formula & space group & case & functional & remark & result \\
\hline
InP (F-43m) with Ge on 6.25% of the P sites (1.2×10²¹ cm⁻³) & - & periodic array of neutral dopants, at the undoped r2SCAN+rVV10 lattice, no spin-orbit coupling & r2SCAN & not checked against measurements & Fermi level below the valence band edge 0.218 eV; Fermi level below the conduction band edge 1.164 eV \\
gas-phase dissociation Sn(OH)(dmap) → Sn(dmap) + OH & - & dmap: 1-dimethylamino-2-propoxo & PBE0-D3(BJ)//ωB97X-D3(BJ) & not checked against measurements & bond dissociation energy at 0 K 3.98 eV \\
amorphous mixed oxide of indium, gallium and zinc in the atomic proportions 5:1:6 & - & Zn atom (bonded to 4 O; to 5 O without the defect; 2.57 Å from the defect) at an O vacancy (charge +2; the missing O was bonded to 2 In and 2 Zn; nearest metals Zn at 1.9 Å, In at 2.2 Å, In at 2.3 Å, Zn at 2.6 Å and Ga at 3.2 Å) & HSE06 on r2SCAN geometries & such values missed their lab check; a learned potential made the glass & quadrupole coupling C_Q of ⁶⁷Zn 25.4 MHz \\
clean monoclinic HfO2(-111) surface & - & surface O atom (bonded to 2 Hf, and to Hf of the adsorbate; level with the adsorbate-free surface's top heavy atom) beside intact adsorbed HfCl4, coverage 0.76 per nm² & r2SCAN on r2SCAN+rVV10 geometries & partly dissociated, with a bond stretched by over 18% & Bader charge of O (ground state) -1.28 e; Bader charge of O (with the core hole, counting its charge) -0.78 e \\
the gas-phase dissociation RuF2Cl⁻ → RuF2 + Cl⁻ & - & - & ωB97M-V//ωB97X-D3(BJ) & not checked against measurements & dissociation energy at 0 K 2.03 eV \\
layered hexagonal Zn0.67Mg0.33O with Ga donors on 12.5% of the cation sublattice and compensating metal-site vacancies on 6.25% of it, flat layers imposed & - & stress-free, one quasi-random Zn23Mg16Ga6O48 cell & r2SCAN+rVV10 & - & volume per cation site 21.92 Å³; c/a ratio 1.254 \\
oxygen vacancy (V_O) in the vicinity of the SiO2/Si(110) interface & - & 0.2 Å into the amorphous SiO2 from interface 1, at a site bonded to 2 Si & HSE06 & one site in one model; not converged with the cell's size; this method missed its lab check & effective correlation energy U (charge +1) -1.54 eV \\
silicon–carbon bond scission by the HF2⁻ ion in water for SiC or SiCO modeled as the cluster Si(CH2SiH3)2F-CH2SiH3 & - & 3 further explicit waters, etchant at 1 mol/L, direct path with no adduct & LC-ωPBE-D3(BJ)/SMD//B3LYP-D4 & this method missed its lab check; the change with temperature is unreliable; B3LYP-D4 and ωB97M-V disagree, so the saddle may be misplaced & log10 of the Eyring rate per bond in s⁻¹ (80 °C, 1 mol/L of etchant) -12.9 \\
silicon nitride & - & Si recoil, β-Si3N4 structure, bonded to 4 N, 182-atom cell at 0 K, kicked about 3° off the line of one of its bonds, away from that neighbour, 68° from pointing at a bonded neighbour, 87° from the c axis, on a line that passes 1.4 Å from the N atom 4.8 Å ahead, one trajectory after a recoil of 39.1 eV & PBEsol on r2SCAN geometries & not checked against measurements & potential energy over the perfect crystal's (at the trajectory's highest frame) 29.71 eV \\
Hf_Zn-H complex near the a-Al2O3/a-InGaZn4O7 interface & - & 2.3 Å into the amorphous InGaZn4O7 from interface 1 & r2SCAN & one site in one model; one charge is only metastable; the glass itself may hold the carrier; the same calculation in HSE06 missed its lab check & transition level above valence band of amorphous InGaZn4O7 (+3/+1) 1.42 eV \\
bcc Mo(110) / 7 atomic planes of Ta-terminated WC-type TaN(0001) / bcc Mo(110) junction & - & listed from the bottom up, matched at 15:14:15 surface cells, strained by up to 0.9%, close-packed rows parallel & r2SCAN & this method missed its lab check; an idealized interface; it has moments that may be an artifact & work of adhesion (between the TaN and the upper Mo) 5.78 J/m² \\
ruthenium metal & P63/mmc, no. 194 & adsorbed H* on the (0001) facet, unreconstructed, with the B step (close-packed, with a triangular microfacet), on the vicinal (01-19) surface with terraces 10.5 Å wide on average, between A and B steps in turn, one H per 8.1 Å of step & r2SCAN+rVV10 on rescaled PBEsol geometries & not checked against measurements; the binding is too near zero to tell its sign & binding energy to the step (from its best terrace site to its best step site, positive if it gathers at steps) 0.04 eV; change in the step energy per length (on moving the H from the terrace to the step) -5 meV/Å; log10 of the ratio of its best step site's occupancy to its best terrace site's (dilute Boltzmann estimate at 25 °C) 0.6; log10 of the ratio of its best step site's occupancy to its best terrace site's (dilute Boltzmann estimate at 200 °C) 0.4; log10 of the ratio of its best step site's occupancy to its best terrace site's (dilute Boltzmann estimate at 400 °C) 0.3 \\